DFT-r2SCAN gives V3Fe (Pm-3n) a ρ_calc of 6.94 g/cc, an energy relative to competing phases of 13 meV atom⁻¹, a cohesive energy of the solid of 4.74 eV/atom and a Fermi-level density of states of 0.89 per eV per atom.